Simulation summary

1. Rb2PbThSe4 (space group P2/m): r2SCAN+rVV10 bulk over shear modulus 1.79, longitudinal sound speed 3.30 km/s, transverse sound speed 1.87 km/s, mean sound speed 2.08 km/s, Debye temperature 193 K, minimum lattice thermal conductivity 0.38 W/(m K)